Calculated properties

* cobalt thermal ALD on the Co(0001) surface by alternating Co(CH2CHCH2)(CO)3 and N2O pulses, doses: 10 Pa for 2 s then 100 Pa for 10 s, with 5 s purges: a mean-field microkinetic model on rev-vdW-DF2 (worse than guessing on published processes) (remark: this model missed its lab check; may miss an oxide, with no Hubbard U; the model has no sink for the precursor's carbon, so any that stays limits growth; saturation is unsure, as dense layers rebuild the surface; self-limited growth, with solid C favoured) net growth per cycle (GPC) of Co at 200 °C 0.33 atoms/nm²
* thermal atomic layer deposition of CoSi2 on the Co/Si-terminated (110) surface of CoSi2 by sequential exposure to Co(tmeda)Cl2 and Si2H6, doses: 10 Pa for 2 s then 100 Pa for 10 s, with 5 s purges, tmeda: tetramethylethylenediamine: a mean-field microkinetic model on r2SCAN+rVV10//rev-vdW-DF2 (worse than guessing on published processes) (remark: this model missed its lab check; growth from the precursor alone may be false; the model has no sink for the precursor's carbon, so any that stays limits growth; some by-products' volatility is assumed; saturation is unsure, as dense layers rebuild the surface; no growth of CoSi2, with solid C favoured; that may be false, as this functional puts deposition too far uphill) net growth per cycle (GPC) of Co at 100 °C 0.013 atoms/nm², net growth per cycle (GPC) of Si at 100 °C 0.026 atoms/nm², net growth per cycle (GPC) of Co at 200 °C 0.010 atoms/nm², net growth per cycle (GPC) of Si at 200 °C 0.021 atoms/nm², net growth per cycle (GPC) of Co at 300 °C 0.062 atoms/nm², net growth per cycle (GPC) of Si at 300 °C 0.12 atoms/nm²